First-principles data

Task: estimate the HSE06, with r2SCAN's spin-orbit correction result for chalcopyrite magnesium germanium arsenide (wavelength: 670, thickness: 2500, diameter: 30, bias: 5, gap: HSE06, bands: semilocal).
Answer: calculated energy gap of the photodiode's absorbing layer 1.52 eV

Q: What does HSE06, with r2SCAN's spin-orbit correction give for rhombohedral HgAsP (R3m)?
A: The calculated energy gap of the photodiode's absorbing layer is 0.83 eV.

Task: estimate the HSE06, with r2SCAN's spin-orbit correction result for hexagonal YAlO₃ (yttrium orthoaluminate) (P6₃cm) (wavelength: 193, thickness: 2000, diameter: 50, bias: 3, gap: HSE06, bands: semilocal).
Answer: calculated energy gap of the photodiode's absorbing layer 5.69 eV

Q: What does HSE06, with r2SCAN's spin-orbit correction give for monoclinic PdPtP₄ (P2₁/c) (wavelength: 630, thickness: 600, diameter: 10, bias: 0.5, gap: HSE06, bands: semilocal)?
A: The calculated energy gap of the photodiode's absorbing layer is 0.69 eV.